Relaxed structures from a DFT study of these cases:
- (cyclopentadienyl)trimethoxohafnium adsorbed on a full inhibitor layer of butanethiol (bound by BuSH + OH* → C4H9S* + H2O; 3.3 per nm²) on amorphous HfO2 with 6.7 OH per nm²
- the reaction [C4H9S]* + HfCp(OMe)3 → OMe* + [C4H9S]Hf(C5H5)(OMe)2 (HfCp(OMe)3 = (cyclopentadienyl)trimethoxohafnium) at a full inhibitor layer of butanethiol (bound by BuSH + OH* → C4H9S* + H2O; 3.3 per nm²) on amorphous HfO2 with 6.7 OH per nm²
- the reaction O-H* + HfCp(OMe)3 → O-Hf(C5H5)(OMe)2* + MeOH (HfCp(OMe)3 = (cyclopentadienyl)trimethoxohafnium) at a full inhibitor layer of butanethiol (bound by BuSH + OH* → C4H9S* + H2O; 3.3 per nm²) on amorphous HfO2 with 6.7 OH per nm²
- the reaction O-H* + HfCp(OMe)3 → O-Hf(OMe)3* + CpH (HfCp(OMe)3 = (cyclopentadienyl)trimethoxohafnium) at a full inhibitor layer of butanethiol (bound by BuSH + OH* → C4H9S* + H2O; 3.3 per nm²) on amorphous HfO2 with 6.7 OH per nm²
- (cyclopentadienyl)trimethoxohafnium adsorbed on a full inhibitor layer of butanethiol (bound by BuSH + OH* → C4H9S* + H2O; 3.3 per nm²), less one molecule per cell, on amorphous HfO2 with 6.7 OH per nm²
- the reaction O-H* + HfCp(OMe)3 → O-Hf(C5H5)(OMe)2* + MeOH (HfCp(OMe)3 = (cyclopentadienyl)trimethoxohafnium) at a full inhibitor layer of butanethiol (bound by BuSH + OH* → C4H9S* + H2O; 3.3 per nm²), less one molecule per cell, on amorphous HfO2 with 6.7 OH per nm²
- the reaction O-H* + HfCp(OMe)3 → O-Hf(OMe)3* + CpH (HfCp(OMe)3 = (cyclopentadienyl)trimethoxohafnium) at a full inhibitor layer of butanethiol (bound by BuSH + OH* → C4H9S* + H2O; 3.3 per nm²), less one molecule per cell, on amorphous HfO2 with 6.7 OH per nm²
- the reaction [C4H9S]* + HfCp(OMe)3 → OMe* + [C4H9S]Hf(C5H5)(OMe)2 (HfCp(OMe)3 = (cyclopentadienyl)trimethoxohafnium) at a full inhibitor layer of butanethiol (bound by BuSH + OH* → C4H9S* + H2O; 3.3 per nm²), less one molecule per cell, on amorphous HfO2 with 6.7 OH per nm²

They can include metastable forms and reference structures, such as a clean host or a free molecule. Learned potentials proposed many of the starting structures, and made any amorphous part.

A slab (C24H60Hf29O62S4), relaxed in r2SCAN+rVV10 with the first 49 atoms held:
179
Lattice="11.0452 0 0 -0.3012 10.8186 0 0 0 32.5" pbc="T T F"
H 3.936 6.808 6
O 4.147 7.473 6.655
H 0.503 1.544 7.021
H 2.618 3.776 7.005
O 1.034 0.885 7.479
O 1.971 3.436 7.627
H 6.892 8.544 7.691
O 1.544 9.102 7.87
O 9.528 8.735 8.066
Hf 3.057 7.979 8.209
H 4.377 10.627 8.22
O 2.018 6.307 8.3
O 4.565 9.685 8.312
O 6.901 8.257 8.61
Hf -0.088 9.996 8.559
O 10.165 4.413 8.75
Hf 2.333 1.742 8.914
O 4.261 1.958 8.916
Hf 1.026 4.792 8.981
H 6.879 6.044 8.958
O 9.872 0.572 9.287
O 6.962 5.309 9.578
O 7.571 2.533 9.751
Hf 8.725 8.243 9.782
O 1.72 0.124 9.932
Hf 5.617 9.168 10.042
O 1.548 3.061 10.13
Hf 8.717 4.309 10.109
O 3.958 7.954 10.117
Hf 5.618 2.347 10.356
O 9.403 6.454 10.389
O 10.53 9.066 10.431
O 5.564 0.263 10.567
Hf 8.797 1.012 10.78
O 7.66 9.826 10.836
O 0.983 5.385 10.872
O 5.046 4.194 10.951
O 6.887 7.56 10.973
O 9.74 2.813 11.216
Hf 6.206 5.764 11.69
O 1.466 8.172 11.661
Hf 0.733 10.249 11.7
Hf -0.152 6.857 11.828
Hf 0.517 3.438 11.92
O 7.726 4.499 11.956
O 4.279 2.079 12.061
O 6.846 1.814 12.203
Hf 3.387 7.977 12.179
O 5.192 9.052 12.168
O 9.965 0.189 12.259
O 1.005 1.499 12.357
O 4.177 6.15 12.358
O 10.277 5.031 12.604
O 2.8 10.187 12.592
Hf 5.124 0.314 12.684
Hf 7.375 8.715 12.738
Hf 4.024 3.962 12.803
O 9.395 8.116 12.8
O 2.04 4.134 13.184
O 6.817 6.871 13.402
O 6.656 10.447 13.546
Hf 7.378 3.183 13.596
O 5.774 4.391 13.616
O 0.421 9.895 13.709
O 0.402 6.843 13.9
Hf 10.768 1.073 13.987
O 8.831 1.797 14.291
O -0.032 3.14 14.251
O 3.051 8.067 14.266
O 3.787 2.761 14.528
Hf 10.284 5.123 14.583
O 4.416 0.141 14.655
Hf 10.132 8.61 14.741
Hf 2.214 10.08 14.75
O 8.282 4.74 14.813
O 7.896 8.701 14.92
O 6.453 1.923 15.043
O 1.561 1.159 15.059
Hf 1.928 3.305 15.135
Hf 7.869 0.256 15.162
H 4.902 7.531 15.21
Hf 7.51 6.657 15.271
O 9.567 10.538 15.335
O 3.317 5.214 15.42
Hf 1.898 6.818 15.399
O 9.525 6.827 15.594
O 0.834 5.023 15.834
O 5.489 7.087 15.849
O 0.922 8.591 15.809
Hf 4.62 1.698 15.998
H 6.306 3.572 16.742
O 5.345 3.595 16.817
O 2.865 2.686 16.929
Hf 4.535 5.53 16.92
H 8.12 3.843 17.13
O 3.023 7.065 17.162
S 3.053 10.426 17.244
S 6.741 0.501 17.433
H 10.421 3.089 17.44
H 1.091 0.35 17.583
H 3.1 7.945 17.568
H 10.12 9.809 17.554
H 2.943 3.305 17.691
H 9.935 5.504 17.793
S 7.093 5.943 17.751
H 5.543 9.12 17.774
C 8.09 4.431 18.056
H 9.488 8.265 18.144
H 0.92 8.201 18.182
C 1.919 0.142 18.265
H 7.214 9.241 18.346
C 6.242 9.737 18.341
C 10.059 9.156 18.426
C 10.417 3.511 18.456
C 9.521 4.752 18.471
H 2.22 1.096 18.698
H 0.401 3.828 18.656
H 7.569 3.847 18.816
C 0.394 8.777 18.946
H 5.021 2.993 19.123
S 3.511 4.895 19.135
H 9.027 1.998 19.198
H 9.482 9.694 19.186
H 10.726 1.608 19.441
C 10.003 2.427 19.445
C 1.232 9.981 19.368
H 9.519 5.201 19.471
H 4.812 10.549 19.717
H 0.287 8.122 19.814
C 5.738 9.962 19.755
C 4.54 3.584 19.906
H 4.763 8.044 19.895
H 2.137 9.646 19.89
H 0.659 10.55 20.111
H 6.2 4.876 20.34
H 6.468 10.556 20.318
H 3.85 2.927 20.441
H 9.95 2.825 20.462
H 6.406 8.056 20.5
C 5.48 8.641 20.474
H 6.919 2.464 20.597
H 2.437 7.294 20.697
C 5.585 4.133 20.863
H 9.304 8.3 21.071
H 9.714 0.167 21.238
H 1.057 6.281 21.151
H 3.065 0.905 21.273
H 1.565 1.848 21.414
C 6.471 3.026 21.426
C 1.844 6.936 21.544
H 5.09 4.672 21.679
H 8.203 4.276 21.796
C 4.956 8.846 21.889
H 4.006 9.389 21.887
C 2.298 1.253 21.977
H 5.854 2.305 21.975
C 9.259 8.885 21.978
C 9.316 10.295 22.065
H 2.501 6.334 22.182
C 7.569 3.565 22.333
O 1.303 8.001 22.262
H 4.785 7.891 22.391
H 5.671 9.416 22.489
O 1.695 0.178 22.614
H 2.782 1.914 22.706
H 8.207 2.762 22.708
H 7.146 4.087 23.194
Hf 0.412 9.436 23.154
C 9.155 8.37 23.293
C 9.245 10.651 23.436
H 9.109 7.325 23.563
H 9.59 0.835 23.835
C 9.138 9.462 24.191
O 0.982 9.193 24.998
H 2.804 8.207 25.087
H 9.11 9.396 25.267
H 2.856 9.94 25.464
C 2.256 9.027 25.566
H 2.159 8.798 26.631

A slab (C24H60Hf29O62S4), relaxed in r2SCAN+rVV10 with the first 49 atoms held:
179
Lattice="11.0452 0 0 -0.3012 10.8186 0 0 0 32.5" pbc="T T F"
H 3.936 6.808 6
O 4.147 7.473 6.655
H 0.503 1.544 7.021
H 2.618 3.776 7.005
O 1.034 0.885 7.479
O 1.971 3.436 7.627
H 6.892 8.544 7.691
O 1.544 9.102 7.869
O 9.528 8.735 8.066
Hf 3.057 7.979 8.209
H 4.377 10.627 8.22
O 2.018 6.307 8.3
O 4.565 9.685 8.312
O 6.901 8.257 8.61
Hf -0.088 9.996 8.559
O 10.165 4.413 8.75
Hf 2.333 1.742 8.914
O 4.261 1.958 8.916
Hf 1.026 4.792 8.981
H 6.879 6.044 8.958
O 9.872 0.572 9.287
O 6.962 5.309 9.578
O 7.571 2.533 9.751
Hf 8.725 8.243 9.782
O 1.72 0.124 9.932
Hf 5.617 9.168 10.042
O 1.548 3.061 10.13
Hf 8.717 4.309 10.109
O 3.958 7.954 10.117
Hf 5.618 2.347 10.356
O 9.403 6.454 10.389
O 10.53 9.066 10.431
O 5.564 0.263 10.567
Hf 8.797 1.012 10.78
O 7.66 9.826 10.836
O 0.983 5.385 10.872
O 5.046 4.194 10.951
O 6.887 7.56 10.973
O 9.74 2.813 11.216
Hf 6.206 5.764 11.69
O 1.466 8.172 11.661
Hf 0.733 10.249 11.7
Hf -0.152 6.857 11.828
Hf 0.517 3.438 11.92
O 7.726 4.499 11.956
O 4.279 2.079 12.061
O 6.846 1.814 12.203
Hf 3.387 7.977 12.179
O 5.192 9.052 12.168
O 9.964 0.188 12.262
O 1.003 1.499 12.357
O 4.178 6.151 12.358
O 10.277 5.032 12.604
O 2.802 10.186 12.59
Hf 5.125 0.315 12.683
Hf 7.376 8.716 12.737
Hf 4.023 3.963 12.803
O 9.397 8.117 12.799
O 2.038 4.136 13.183
O 6.819 6.871 13.399
O 6.657 10.448 13.545
Hf 7.38 3.182 13.593
O 5.775 4.39 13.614
O 0.424 9.898 13.711
O 0.404 6.839 13.903
Hf 10.771 1.071 13.992
O 8.835 1.795 14.292
O -0.032 3.141 14.252
O 3.048 8.068 14.269
O 3.782 2.764 14.526
O 4.419 0.147 14.65
Hf 10.282 5.124 14.586
Hf 10.132 8.613 14.74
O 8.28 4.743 14.81
Hf 2.22 10.081 14.75
O 7.896 8.705 14.917
O 6.458 1.926 15.04
O 1.565 1.165 15.056
Hf 1.926 3.312 15.135
Hf 7.871 0.255 15.162
H 4.895 7.533 15.191
Hf 7.511 6.661 15.268
O 3.31 5.224 15.412
Hf 1.892 6.816 15.405
O 9.572 10.535 15.351
O 9.525 6.831 15.596
O 0.823 5.017 15.848
O 5.484 7.097 15.835
O 0.919 8.591 15.81
Hf 4.619 1.704 15.994
H 6.306 3.593 16.631
O 5.351 3.612 16.769
O 2.867 2.706 16.933
Hf 4.542 5.541 16.909
H 8.179 3.891 17.082
O 3.003 7.048 17.184
S 3.052 10.462 17.24
S 6.731 0.489 17.427
H 1.211 0.674 17.478
H 3.046 7.913 17.621
H 2.946 3.291 17.716
S 7.087 5.942 17.736
H 5.475 9.118 17.651
H 10.245 2.774 18.019
C 7.999 4.379 18.047
H 0.765 8.967 18.014
C 1.849 0.132 18.177
H 9.979 5.23 18.19
H 7.136 9.171 18.263
C 6.177 9.693 18.257
H 9.958 10.678 18.412
H 7.341 3.737 18.635
H 9.507 8.239 18.598
C 9.321 4.571 18.768
C 0.822 9.753 18.77
H 2.172 0.832 18.95
H 5.169 3.016 19.045
C 9.992 3.216 18.993
S 3.653 4.905 19.173
C 10.444 10.101 19.209
H 0.954 3.944 19.403
H 9.27 2.528 19.451
C 9.622 8.85 19.5
H 1.386 9.356 19.62
H 4.732 10.488 19.616
H 9.145 5.069 19.728
H 4.652 7.96 19.67
C 5.639 9.875 19.664
C 0.193 3.305 19.858
C 4.683 3.552 19.863
H 8.624 9.101 19.865
H 0.632 2.317 20.016
H 10.471 10.749 20.093
H 3.992 2.858 20.344
H 10.105 8.234 20.262
C 5.317 8.539 20.323
H 6.366 10.431 20.269
H 6.355 4.795 20.39
H 0.818 6.456 20.427
H 6.231 7.942 20.415
H 7.003 2.337 20.513
H 2.388 7.274 20.476
H -0.046 3.722 20.841
C 5.724 4.034 20.862
C 1.547 6.937 21.09
C 6.589 2.882 21.371
H 3.66 0.892 21.474
H 3.703 9.24 21.588
H 8.38 4.043 21.744
H 5.227 4.532 21.702
C 4.656 8.713 21.684
H 8.537 0.079 21.84
H 2.394 2.107 21.76
H 1.925 6.179 21.787
O 0.963 8.004 21.77
H 5.958 2.161 21.904
O 1.839 0.16 22.077
C 2.809 1.156 22.114
H 4.456 7.748 22.156
C 7.72 3.353 22.275
H 7.907 9.215 22.296
H 5.294 9.294 22.358
H 8.329 2.518 22.629
C 8.443 10.125 22.591
O 9.806 9.887 22.681
Hf 0.625 9.494 22.924
H 3.195 1.313 23.132
H 7.331 3.879 23.15
H 8.035 10.467 23.552
H 2.437 7.333 24.339
H 3.437 9.815 24.392
C 1.916 8.219 24.67
C 2.441 9.527 24.694
C 0.567 8.278 25.099
C 1.42 10.401 25.15
H -0.115 7.444 25.173
H 1.805 0.653 25.261
C 0.268 9.628 25.409
H 10.359 10.004 25.745

A slab (C24H60Hf29O62S4), relaxed in r2SCAN+rVV10 with the first 49 atoms held:
179
Lattice="11.0452 0 0 -0.3012 10.8186 0 0 0 32.5" pbc="T T F"
H 3.936 6.808 6
O 4.147 7.473 6.655
H 0.503 1.544 7.021
H 2.618 3.776 7.005
O 1.034 0.885 7.479
O 1.971 3.436 7.627
H 6.892 8.544 7.691
O 1.544 9.102 7.869
O 9.528 8.735 8.066
Hf 3.057 7.979 8.209
H 4.377 10.627 8.22
O 2.018 6.307 8.3
O 4.565 9.685 8.312
O 6.901 8.257 8.61
Hf -0.088 9.996 8.559
O 10.165 4.413 8.75
Hf 2.333 1.742 8.914
O 4.261 1.958 8.916
Hf 1.026 4.792 8.981
H 6.879 6.044 8.958
O 9.872 0.572 9.287
O 6.962 5.309 9.578
O 7.571 2.533 9.751
Hf 8.725 8.243 9.782
O 1.72 0.124 9.932
Hf 5.617 9.168 10.042
O 1.548 3.061 10.13
Hf 8.717 4.309 10.109
O 3.958 7.954 10.117
Hf 5.618 2.347 10.356
O 9.403 6.454 10.389
O 10.53 9.066 10.431
O 5.564 0.263 10.567
Hf 8.797 1.012 10.78
O 7.66 9.826 10.836
O 0.983 5.385 10.872
O 5.046 4.194 10.951
O 6.887 7.56 10.973
O 9.74 2.813 11.216
Hf 6.206 5.764 11.69
O 1.466 8.172 11.661
Hf 0.733 10.249 11.7
Hf -0.152 6.857 11.828
Hf 0.517 3.438 11.92
O 7.726 4.499 11.956
O 4.279 2.079 12.061
O 6.846 1.814 12.203
Hf 3.387 7.977 12.179
O 5.192 9.052 12.168
O 9.965 0.187 12.262
O 1.003 1.5 12.356
O 4.177 6.15 12.36
O 10.276 5.03 12.604
O 2.803 10.186 12.591
Hf 5.127 0.315 12.684
Hf 7.374 8.716 12.737
Hf 4.024 3.961 12.803
O 9.394 8.117 12.797
O 2.039 4.134 13.186
O 6.815 6.871 13.4
O 6.659 10.449 13.543
Hf 7.377 3.181 13.598
O 5.774 4.391 13.615
O 0.425 9.898 13.71
O 0.401 6.841 13.899
Hf 10.772 1.072 13.991
O 8.835 1.795 14.292
O -0.031 3.14 14.255
O 3.052 8.066 14.267
O 3.787 2.767 14.534
Hf 10.28 5.123 14.584
O 4.42 0.15 14.651
Hf 10.131 8.613 14.736
Hf 2.225 10.082 14.748
O 8.279 4.742 14.817
O 7.894 8.704 14.915
O 1.57 1.165 15.049
O 6.455 1.924 15.042
Hf 1.928 3.313 15.14
Hf 7.872 0.255 15.16
H 4.886 7.516 15.196
Hf 7.507 6.659 15.269
O 9.572 10.534 15.35
O 3.311 5.215 15.421
Hf 1.891 6.818 15.399
O 9.522 6.833 15.592
O 0.826 5.023 15.838
O 5.476 7.078 15.838
O 0.917 8.587 15.806
Hf 4.62 1.704 16
H 6.32 3.585 16.749
O 5.358 3.598 16.824
O 2.867 2.703 16.937
Hf 4.532 5.528 16.92
H 8.21 3.908 17.216
O 2.995 7.043 17.174
S 3.039 10.452 17.245
H 1.12 0.523 17.37
S 6.735 0.492 17.424
H 3.032 7.895 17.636
H 2.95 3.265 17.737
S 7.081 5.984 17.744
H 5.528 9.103 17.692
H 10.559 3.219 17.763
H 9.946 5.647 17.808
H 0.802 8.861 18.027
C 1.777 0.07 18.115
C 8.14 4.529 18.117
H 7.189 9.206 18.298
C 6.218 9.706 18.285
H 9.91 10.493 18.387
C 9.54 4.952 18.549
C 10.494 3.769 18.713
H 9.563 8.047 18.658
C 0.822 9.674 18.755
H 2.021 0.835 18.854
H 7.635 3.953 18.894
H 0.453 4.166 18.899
S 3.61 4.931 19.187
C 10.431 9.963 19.195
H 5.388 3.276 19.259
H 9.47 5.509 19.491
C 9.673 8.687 19.54
H 9.185 2.264 19.598
H 1.412 9.34 19.615
H 4.747 10.482 19.621
C 5.68 9.91 19.688
C 10.105 2.809 19.831
H 4.769 7.956 19.773
H 8.673 8.905 19.922
H 10.885 2.064 20
C 4.819 3.825 20.013
H 10.437 10.637 20.057
H 10.2 8.117 20.308
H 6.385 10.517 20.269
H 6.326 5.312 20.39
C 5.412 8.588 20.4
H 6.35 8.033 20.516
H 4.235 3.096 20.577
H 2.428 7.316 20.596
H 0.907 6.422 20.731
H 3.49 0.976 20.807
H 9.95 3.349 20.77
H 7.237 3.014 20.973
C 5.748 4.574 20.956
H 2.221 2.183 21.107
C 1.645 7.006 21.295
C 2.73 1.306 21.528
H 3.784 9.302 21.639
H 8.759 0.397 21.733
C 6.69 3.629 21.698
H 5.15 5.144 21.677
O 1.819 0.287 21.778
C 4.748 8.797 21.755
O 1.042 8.108 21.898
H 8.285 5.067 21.994
H 2.103 6.346 22.043
H 7.918 9.589 22.203
H 6.1 2.929 22.302
H 4.567 7.846 22.261
H 3.249 1.62 22.445
H 5.373 9.414 22.407
C 8.544 10.438 22.504
C 7.678 4.375 22.584
O 9.865 10.041 22.654
Hf 0.703 9.731 22.862
H 8.357 3.69 23.098
H 7.156 4.963 23.343
H 8.445 0.024 23.443
H 3.511 10.498 24.167
H 2.781 7.934 24.433
C 2.561 10.145 24.541
C 2.179 8.795 24.685
C 1.769 0.138 24.941
H 1.745 1.218 24.93
C 0.844 8.765 25.163
C 0.413 10.104 25.334
H 0.26 7.878 25.361
H 10.48 10.415 25.669

A slab (C16H46Hf28O59S4), relaxed in r2SCAN+rVV10 with the first 49 atoms held:
153
Lattice="11.0452 0 0 -0.3012 10.8186 0 0 0 30" pbc="T T F"
H 3.936 6.808 6
O 4.147 7.473 6.655
H 0.503 1.544 7.021
H 2.618 3.776 7.005
O 1.034 0.885 7.479
O 1.971 3.436 7.627
H 6.892 8.544 7.691
O 1.544 9.102 7.87
O 9.528 8.735 8.066
Hf 3.057 7.979 8.209
H 4.377 10.627 8.22
O 2.018 6.307 8.3
O 4.565 9.685 8.312
O 6.901 8.257 8.61
Hf -0.088 9.996 8.559
O 10.165 4.413 8.75
Hf 2.333 1.742 8.914
O 4.261 1.958 8.916
Hf 1.026 4.792 8.981
H 6.879 6.044 8.958
O 9.872 0.572 9.287
O 6.962 5.309 9.578
O 7.571 2.533 9.751
Hf 8.725 8.243 9.782
O 1.72 0.124 9.932
Hf 5.617 9.168 10.042
O 1.548 3.061 10.13
Hf 8.717 4.309 10.109
O 3.958 7.954 10.117
Hf 5.618 2.347 10.356
O 9.403 6.454 10.389
O 10.53 9.066 10.431
O 5.564 0.263 10.567
Hf 8.797 1.012 10.78
O 7.66 9.826 10.836
O 0.983 5.385 10.872
O 5.046 4.194 10.951
O 6.887 7.56 10.973
O 9.74 2.813 11.216
Hf 6.206 5.764 11.69
O 1.466 8.172 11.661
Hf 0.733 10.249 11.7
Hf -0.152 6.857 11.828
Hf 0.517 3.438 11.92
O 7.726 4.499 11.956
O 4.279 2.079 12.061
O 6.846 1.814 12.203
Hf 3.387 7.977 12.179
O 5.192 9.052 12.168
O 9.976 0.191 12.259
O 1.012 1.5 12.363
O 4.195 6.158 12.386
O 10.279 5.041 12.607
O 2.807 10.192 12.592
Hf 5.137 0.313 12.686
Hf 7.38 8.701 12.741
Hf 4.038 3.957 12.804
O 9.403 8.124 12.808
O 2.047 4.113 13.158
O 6.841 6.856 13.401
O 6.675 10.44 13.525
Hf 7.401 3.175 13.583
O 5.79 4.366 13.601
O 0.436 9.909 13.724
O 0.386 6.852 13.919
Hf 10.783 1.075 13.997
O -0.036 3.157 14.221
O 8.849 1.785 14.299
O 2.992 8.084 14.253
O 3.807 2.775 14.55
Hf 10.265 5.139 14.593
O 4.431 0.14 14.656
O 8.27 4.741 14.824
H 4.892 6.716 14.822
Hf 10.132 8.601 14.755
Hf 2.233 10.084 14.755
O 7.879 8.691 14.93
O 6.469 1.878 14.984
O 1.565 1.209 15.087
Hf 1.916 3.352 15.088
Hf 7.885 0.225 15.151
O 3.239 5.225 15.286
Hf 7.484 6.629 15.298
Hf 1.885 6.829 15.414
O 9.581 10.523 15.356
O 5.396 6.615 15.645
O 9.516 6.828 15.634
O 0.797 5.016 15.846
O 0.918 8.612 15.843
Hf 4.696 1.715 15.974
H 6.513 3.588 16.835
O 3.075 3.076 16.911
O 5.552 3.514 16.857
Hf 4.38 5.23 16.941
H 8.437 3.73 17.038
O 2.972 6.881 17.214
H 9.994 1.845 17.311
S 3.058 10.573 17.256
S 6.768 0.475 17.417
H 1.15 0.659 17.439
H 10.914 3.363 17.427
H 5.515 9.102 17.683
H 2.756 3.088 17.824
S 6.763 6.266 17.778
C 10.14 2.752 17.902
H 2.958 7.572 17.884
C 8.847 3.548 18.039
H 9.679 5.54 18.13
H 0.864 9.004 18.084
C 1.831 0.21 18.163
H 7.17 9.173 18.288
C 6.213 9.696 18.275
H 9.936 10.497 18.464
H 8.108 2.949 18.583
C 9.058 4.88 18.748
C 0.894 9.811 18.821
H 2.093 0.968 18.908
H 10.521 2.45 18.881
H 9.761 8.074 18.984
C 7.776 5.596 19.145
C 10.513 10.079 19.297
H 5.562 3.338 19.39
S 3.682 4.886 19.354
H 4.781 10.538 19.619
H 4.05 2.508 19.691
H 9.625 4.703 19.67
H 7.118 4.934 19.713
H 4.652 8.021 19.745
H 1.515 9.47 19.657
C 5.68 9.914 19.678
H 8.006 6.452 19.78
C 9.832 8.809 19.792
C 4.62 3.412 19.935
H 10.814 0.021 20.086
H 8.82 9.01 20.154
H 6.412 10.477 20.268
C 5.338 8.601 20.372
H 6.239 7.983 20.458
H 10.394 8.347 20.608
H 6.549 2.109 21.359
C 4.877 3.461 21.431
H 5.017 1.33 21.682
H 5.459 4.359 21.667
C 4.722 8.816 21.746
H 3.803 9.404 21.672
C 5.613 2.218 21.92
H 3.926 3.566 21.963
H 4.471 7.866 22.221
H 5.405 9.356 22.407
C 5.906 2.254 23.413
H 6.417 1.349 23.744
H 6.538 3.107 23.669
H 4.982 2.344 23.99

A slab (C24H60Hf29O62S4), relaxed in r2SCAN+rVV10 with the first 49 atoms held:
179
Lattice="11.0452 0 0 -0.3012 10.8186 0 0 0 32.5" pbc="T T F"
H 3.936 6.808 6
O 4.147 7.473 6.655
H 0.503 1.544 7.021
H 2.618 3.776 7.005
O 1.034 0.885 7.479
O 1.971 3.436 7.627
H 6.892 8.544 7.691
O 1.544 9.102 7.869
O 9.528 8.735 8.066
Hf 3.057 7.979 8.209
H 4.377 10.627 8.22
O 2.018 6.307 8.3
O 4.565 9.685 8.312
O 6.901 8.257 8.61
Hf -0.088 9.996 8.559
O 10.165 4.413 8.75
Hf 2.333 1.742 8.914
O 4.261 1.958 8.916
Hf 1.026 4.792 8.981
H 6.879 6.044 8.958
O 9.872 0.572 9.287
O 6.962 5.309 9.578
O 7.571 2.533 9.751
Hf 8.725 8.243 9.782
O 1.72 0.124 9.932
Hf 5.617 9.168 10.042
O 1.548 3.061 10.13
Hf 8.717 4.309 10.109
O 3.958 7.954 10.117
Hf 5.618 2.347 10.356
O 9.403 6.454 10.389
O 10.53 9.066 10.431
O 5.564 0.263 10.567
Hf 8.797 1.012 10.78
O 7.66 9.826 10.836
O 0.983 5.385 10.872
O 5.046 4.194 10.951
O 6.887 7.56 10.973
O 9.74 2.813 11.216
Hf 6.206 5.764 11.69
O 1.466 8.172 11.661
Hf 0.733 10.249 11.7
Hf -0.152 6.857 11.828
Hf 0.517 3.438 11.92
O 7.726 4.499 11.956
O 4.279 2.079 12.061
O 6.846 1.814 12.203
Hf 3.387 7.977 12.179
O 5.192 9.052 12.168
O 9.975 0.175 12.242
O 1.011 1.496 12.364
O 4.151 6.144 12.366
O 10.294 5.037 12.609
O 2.816 10.189 12.584
Hf 5.146 0.319 12.677
Hf 4.009 3.959 12.765
O 9.384 8.114 12.79
Hf 7.358 8.691 12.768
O 2.035 4.121 13.195
O 6.794 6.861 13.432
Hf 7.374 3.203 13.596
O 5.762 4.4 13.572
O 6.633 10.428 13.596
O 0.427 9.885 13.716
O 0.407 6.876 13.896
Hf 10.73 1.044 13.965
O -0.069 3.114 14.229
O 8.813 1.777 14.254
O 3.01 8.108 14.275
O 4.379 0.351 14.598
O 3.792 2.983 14.617
Hf 10.351 5.127 14.581
O 8.326 4.746 14.72
Hf 10.112 8.607 14.734
Hf 2.262 10.138 14.723
O 7.924 8.656 14.925
O 1.52 1.136 15.057
O 6.475 2 15.079
Hf 1.87 3.175 15.125
Hf 7.862 0.281 15.187
Hf 7.557 6.59 15.302
O 9.547 10.537 15.342
Hf 1.854 6.974 15.478
O 9.587 6.805 15.605
H 5.011 7.399 15.607
O 1.033 5.004 15.696
O 0.886 8.645 15.898
Hf 4.659 1.827 16.067
O 5.698 6.961 16.131
H 9.168 3.493 16.492
H 6.277 3.74 16.746
O 3.242 6.274 16.65
O 2.817 2.688 16.926
O 5.336 3.685 16.957
S 3.242 10.41 17.112
S 6.769 0.612 17.435
H 0.094 2.374 17.357
H 10.189 4.676 17.355
C 9.538 3.8 17.476
Hf 4.783 5.721 17.701
H 1.393 0.434 17.778
H 2.884 3.19 17.776
S 7.503 5.747 17.834
H 6.18 9.078 17.948
C 10.361 2.662 18.077
H 0.999 6.139 18.084
H 9.729 1.773 18.198
C 1.812 10.568 18.232
C 8.348 4.193 18.335
H 1.375 9.57 18.264
H 7.618 3.38 18.362
H 0.287 7.726 18.463
H 8.562 9.678 18.544
C 6.425 9.964 18.535
C 0.847 6.88 18.888
H 5.07 2.461 19.24
O 4.826 6.928 19.167
H 5.594 10.113 19.229
H 0.485 4.002 19.31
C 7.749 9.828 19.267
C -0.016 3.035 19.393
H 8.67 4.376 19.362
O 2.059 7.29 19.413
S 3.494 4.253 19.499
C 2.502 0.195 19.631
H 2.749 1.265 19.626
H 0.198 6.398 19.637
H 0.744 2.307 19.67
H 5.892 3.943 19.703
H 7.615 7.74 19.724
H 7.975 10.768 19.786
C 5.02 3.316 19.919
H 3.093 10.466 19.946
H 0.409 0.199 20.168
H 10.312 3.094 20.216
C 7.74 8.68 20.271
H 9.891 8.524 20.444
H 6.002 6.491 20.572
C 1.067 10.726 20.615
Hf 3.48 6.94 20.727
H 1.014 9.642 20.762
H 6.864 8.787 20.917
H 6.362 1.13 20.976
C 9.019 8.64 21.093
O 4.215 8.722 21.14
H 7.248 2.621 21.22
C 5.114 2.845 21.357
O 5.619 6.084 21.375
C 6.391 2.041 21.584
H 4.235 2.243 21.616
H 1.353 4.679 21.559
H 0.314 7.154 21.681
H 9.157 9.566 21.659
H 1.55 1.698 21.831
H 9.02 7.813 21.806
H 4.259 10.665 21.787
C 1.534 0.612 21.955
H 5.117 3.712 22.019
C 1.778 5.528 22.072
C 4.528 9.652 22.117
C 1.227 6.823 22.15
H 5.607 9.665 22.329
H 2.471 0.325 22.437
H 7.431 5.907 22.366
C 6.425 6.299 22.53
H 0.72 0.366 22.641
C 3.003 5.538 22.783
H 6.481 7.36 22.785
H 3.648 4.687 22.933
C 2.105 7.635 22.887
C 6.603 1.688 23.05
H 1.972 8.688 23.083
H 4.01 9.465 23.069
H 7.487 1.063 23.191
C 3.205 6.843 23.286
H 5.963 5.756 23.354
H 5.742 1.148 23.452
H 6.733 2.591 23.652
H 4.046 7.179 23.875
